{"formula": "bare Mo(110)", "case": "surface Mo atom (bonded to 10 Mo, and to N of the adsorbate; 0.2 Å above the adsorbate-free surface's top heavy atom; one of 3 alike) beside intact adsorbed W(NtBu)2(NMe2)2, coverage 0.65 per nm²", "xc": "r2SCAN ΔSCF on r2SCAN+rVV10 geometries", "remark": "its lab check passed, but had no case like this; partly dissociated, with a bond stretched by over 18%; at best metastable, as a reacted form is lower", "core-level Mo 3d5/2 binding energy (from the Fermi level, calibrated to one measured line) [eV]": 227.87, "core-level Mo 3d5/2 binding-energy shift (relative to the substrate's own line) [eV]": -0.03, "initial-state part of the Mo 3d5/2 shift (relative to the substrate's own line) [eV]": 0.09, "final-state (screening) part of the Mo 3d5/2 shift (relative to the substrate's own line) [eV]": -0.12}
{"formula": "bare (001) surface of monoclinic HfO₂", "case": "Mo atom (in F4Mo; bonded to 4 F, and to 2 O of the surface) of reacted MoF6 (split into F4Mo (on Hf and O) and 2 × F (on Hf)), adsorbate coverage of 0.95 per nm²", "xc": "r2SCAN ΔSCF on r2SCAN+rVV10 geometries", "remark": "its lab check passed, but had no case like this; the surface is metastable, as it has a lower form; its calibration, in a metal, may not carry over; other products may be lower; less sure, as electrons probably drifted into a level that the hole pulls down; functionals disagree widely; less sure for a transition metal in a compound", "core-level Mo 3d5/2 binding energy (from the vacuum level of the adsorbate-free surface, calibrated to one measured line) [eV]": 240.06}